Computed values

Q: What does GGA-PBEsol give for Ga3Al3Sb2PAs3(010) surface (Cm) (d_slab = 6.1 Å)?
A: The calculated band gap is 0.21 eV.